DFT results

| compound | theory | remark | result |
|---|---|---|---|
| Ge₃₃.₃₃O₆₆.₆₇ glass | r²SCAN+rVV10 | a learned potential made the glass | density 3.70 g/cm³ |
| Ag₉Ge₂₈Te₆₃ glass | r²SCAN+rVV10 | a learned potential made the glass | density 5.874 g/cm³; Young's modulus 27.410 GPa; mean coordination 3.190; mean bond length 2.777 Å; formation energy 0.062 eV/atom |